## Co5Ni4 (space group I4/mmm)
PBEsol+DMFT results
largest lasting moment of a d shell in the paramagnet: 0.938 μB
largest instantaneous moment of a d shell: 1.650 μB

## BaPdP (space group P-6m2), (11-20) surface, 4.2 Å film
PBEsol+DMFT results
largest lasting moment of a d shell in the paramagnet: 0.043 μB
largest instantaneous moment of a d shell: 0.652 μB
mass enhancement of the quasiparticles: 1.021

## Ti2Ir2Sn (space group P4/mbm, No. 127)
PBEsol+DMFT results
largest lasting moment of a d shell in the paramagnet: 0.104 μB
largest instantaneous moment of a d shell: 1.568 μB

## V3S4 (space group C2/m, No. 12), (0 1 0) face, film 4.8 angstroms in thickness
PBEsol+DMFT results
remark: not the ground state
largest lasting moment of a d shell in the paramagnet: 2.302 μB
largest instantaneous moment of a d shell: 2.632 μB

## Rh3Ru4Ti (space group Pmm2, No. 25)
PBEsol+DMFT results
largest lasting moment of a d shell in the paramagnet: 0.112 μB
largest instantaneous moment of a d shell: 1.599 μB
mass enhancement of the quasiparticles: 1.189

## CrSn4Se8 (space group R-3m, No. 166)
PBEsol+DMFT results
largest lasting moment of a d shell in the paramagnet: 3.422 μB
largest instantaneous moment of a d shell: 3.633 μB

## V8W (space group I4/mmm, No. 139), (1 0 1) face, film 5.7 angstroms in thickness
PBEsol+DMFT results
largest lasting moment of a d shell in the paramagnet: 0.637 μB
largest instantaneous moment of a d shell: 2.109 μB
mass enhancement of the quasiparticles: 1.427

## RhNi4 (space group I4/m, No. 87), (1 0 0) face, film 8.4 angstroms in thickness
PBEsol+DMFT results
largest lasting moment of a d shell in the paramagnet: 0.686 μB
largest instantaneous moment of a d shell: 1.245 μB
mass enhancement of the quasiparticles: 2.199